tetragonal Mg₂LaSnGe (I4mm), (100) facet, 13.2 Å film by HSE06 → workfunction 3.73 eV
monoclinic HfSSe (C2/c), sheet, 2 layers by SevenNet-0+D3(BJ) (machine-learned potential) → cleaving energy 0.44 J/m²